* Ni3Au3Sn2 intermetallic (Pm, no. 6), (001) in-plane biaxial strain of +1.6%: vdW-DF-cx (remark: doubtful: the cells may differ in a second way, such as a distortion that only some of them made, so their differences needn't come from the stated change) DOS within ~0.2 eV of EF 0.540 states/eV per atom
* calcium magnesium germanide CaMgGe (P-62m, no. 189), +2.4% [0001] uniaxial strain, lateral dimensions fixed: PBE0 (remark: doubtful: the run may have ended in a false, metastable or unconverged electronic or spin state) calculated band gap 0.47 eV
* NbSn2 intermetallic (Fddd, no. 70): PET-MAD-S 1.6 (machine-learned potential) ΔHf -0.11 eV/atom
* Sr4Rh3P (Pmm2): DFT-PBEsol DOS within ~0.2 eV of EF 0.700 states/eV per atom, G_VRH 20.80 GPa, aggregate Young's modulus Y (VRH) 54.47 GPa, Poisson's ratio (Hill) 0.309, longitudinal acoustic velocity (polycrystalline average) 3.704 km s⁻¹, vt (polycrystal) 1.947 km s⁻¹
* yttrium nickel zinc oxide Y2NiZnO6 (R-3, no. 148): PBEsol+DMFT max. long-lived d moment (PM state) 0.043 Bohr magnetons, largest equal-time local magnetic moment of any d shell 1.178 Bohr magnetons
* ordered SnSe0.75Te0.25, 2D sheet, strained +1.5% along both in-plane axes: HSE12s calculated smallest direct gap 1.542 eV, orientationally averaged effective hole mass (harmonic average) 0.234 mₑ
* VNb2TiN4 (P3m1): TM (remark: doubtful: the average over energy may be far from the value at the Fermi level itself, and can even change the other way) DOS within ~0.2 eV of EF 0.494 states/eV per atom
* La3TeO3 (R-3, no. 148): DFT-PBEsol ΔHf -2.93 eV/atom
* ordered Pt2AgIn0.5Ga0.5 (P4/mmm, no. 123): DFT-PBEsol cell volume per atom 15.8 Å^3/atom
* BSe (R-3m), at 1 GPa: r2SCAN+D4 orientationally averaged effective hole mass (harmonic average) 0.509 mₑ
* cesium indium bromide Cs2InBr5 (P4/mmm, no. 123), lattice fixed to that of Cs2InCl5: DFT-PBEsol (remark: doubtful) orientationally averaged effective hole mass (harmonic average) 0.901 mₑ
* tin titanium fluoride SnTiF6 (Fm-3m, no. 225): DFT (LDA) orientationally averaged effective hole mass (harmonic average) 0.627 mₑ, G_VRH 15.64 GPa, aggregate Young's modulus Y (VRH) 43.53 GPa, second-order elastic constant C11 161.1 GPa, second-order elastic constant C12 19.72 GPa
* Sc2InGa2N5 (I4mm): DFT-r2SCAN cell volume per atom 11.0 Å^3/atom
* C8H4F2O2 (C2/c, no. 15): HSE06+D3(BJ) calculated band gap 4.41 eV
* PdSeBr (C2/m, no. 12), lattice fixed to that of PdSBr: r2SCAN+rVV10 electron effective mass m* 0.40 mₑ
* ordered Sn0.4Si0.2Ge0.4 (R3m, no. 160), (0001) in-plane biaxial strain of -1.2%: SevenNet-0 (machine-learned potential) energy difference ΔE with respect to the unstrained lattice 1.337 meV atom⁻¹, average in-plane normal stress (+ tensile, − compressive) -0.613 GPa
* MnPd7 intermetallic (R-3m, no. 166): OFR2 DOS within ~0.4 eV of EF 1.218 states/eV per atom, highest spin moment of any atom 4.062 Bohr magnetons
* Ga5Al2As3Sb4 (R3m): PET-OMAD-S (machine-learned potential) (remark: without LO-TO splitting) top zone-centre optical mode 352 1/cm
* cesium lead oxide Cs2PbO2 (P-1, no. 2): DFT-r2SCAN orientationally averaged effective hole mass (harmonic average) 2.248 mₑ
* Li2TeI6 (R-3): rVV10 calculated band gap 1.68 eV
* CoIn2 intermetallic (Fm-3m, no. 225): SCAN (remark: doubtful: it includes the strain energy of another functional's geometry) ΔHf 0.13 eV/atom
* gold sulfide AuS (P21/c, no. 14): DFT (LDA) (remark: doubtful: it relaxed to a cell whose proportions differ from the given one's by over 8%) bulk modulus B 77 GPa
* ordered Mg0.25Hg0.75S0.625Se0.375 (P3m1, no. 156), (11-20) in-plane biaxial strain of +2.4%: BEEF-vdW cell volume per atom 28.7 Å^3/atom
* magnesium titanium oxide MgTi2O4 (Fd-3m, no. 227): DFT-r2SCAN calculated band gap 0.00 eV